DFT results

A film, in (100) orientation, of elemental tin (Sn) (≈9 Å thick, Sn → Al substitution at the outermost Sn sites) was studied in PBEsol, where its ⟨d_NN⟩ equals 2.906 Å, its thickness d from the bottommost to the topmost atom equals 4.902 Å and its separation between a replacement atom and the closest atom in the rest of the thin film equals 2.911 Å.
MgScGaO₄(112̄0) surface (space group R3m, rhombohedral) (8.2 Å thick film) was studied in HSE06 (remark: doubtful: the cells may differ in a second way, such as a distortion that only some of them made, so their differences needn't come from the stated change), where its computed band-gap energy equals 4.56 eV.
Within LDA, TiVGe₂Si₂(100) surface (space group C2, monoclinic) (6.3 Å thick film) is found to have a D(E) averaged from about 0.2 eV below to about 0.2 eV above E_F of 0.707 states/eV per atom.
FeB-type titanium monosilicide was studied in PBEsol (remark: doubtful: it includes the strain energy of another functional's geometry), where its heat of formation equals -0.85 eV per atom. As measured, it has a formation enthalpy of -39.2 kcal/mol (orthorhombic).
marcasite iron ditelluride(001) surface (space group Pnnm, orthorhombic) (5.8 Å thick film) was studied in PBE (remark: doubtful), where its D(E) averaged from about 0.2 eV below to about 0.2 eV above E_F equals 1.270 states/eV per atom.
YScNb2O8 (space group P2) was studied in PBE, where its orientationally averaged effective hole mass (harmonic average) equals 2.170 m₀.
A neutral N vacancy (site 3 of 4) in TaMo₂N₃ (space group Pmm2, orthorhombic) (24 atoms per supercell) was studied in rev-vdW-DF2, where its D(E) averaged from about 0.4 eV below to about 0.4 eV above E_F equals 0.403 states/eV per atom.
Within AM05, ZrTi₃Re₈ (space group P3m1, trigonal) (remark: doubtful: it includes the strain energy of another functional's geometry) is found to have a heat of formation of -0.21 eV per atom.
ZrTiN (space group Pmn2₁, orthorhombic) was studied in PBEsol (remark: doubtful: it includes the strain energy of another functional's geometry), where its heat of formation equals -1.38 eV per atom.
Within PBEsol, Co-site Pt in HfCo₂ (space group Fd3̄m, cubic) (substitution level 1/16) is found to have a D(E) averaged from about 0.4 eV below to about 0.4 eV above E_F of 1.275 states/eV per atom.
Au₃Cu(110) surface (space group P4/mmm, tetragonal) (6.1 Å thick film) was studied in rev-vdW-DF2, where its electron work function equals 5.36 eV.
Within PW91, a film, in (010) orientation, of WMoSi₄ (~8 Å slab cut parallel to {001} of the tetragonal parent structure, with Ge occupying the outermost Si sites) (remark: doubtful) is found to have a D(E) averaged from about 0.2 eV below to about 0.2 eV above E_F of 0.544 states/eV per atom.
Within TPSS, a neutral As-on-Ga antisite defect in GaAlAs₂ (space group P2/m, monoclinic) (32-atom supercell, referenced to the pure elements) (remark: doubtful: it includes the strain energy of another functional's geometry) is found to have an energy of formation of 1.60 eV.
Within r2SCAN+D4, a neutral Ga vacancy in In₂GaAlN₄ (space group Pm, monoclinic) (32 atoms per supercell) is found to have a net spin magnetization integrated over the cell of 3 μB and a maximum spin magnetic moment on a single atom of 0.522 μB.
Within r2SCAN, IrCoSi₄(101) surface (space group P4/mmm, tetragonal) (9.6 Å thick film) (remark: doubtful: the cell's symmetry or starting geometry may have kept it from a lower structure) is found to have an electron work function of 5.14 eV.
Within WC, the (001) surface of platinum (Pt) (space group Fm3̄m, cubic) (15.7 Å thick film) (remark: doubtful: it includes the strain energy of another functional's geometry) is found to have a specific surface energy of 2.15 J/m². In the lab, Pt (Fm-3m) shows a mean surface energy of 2.28 J/m² (at the melting point).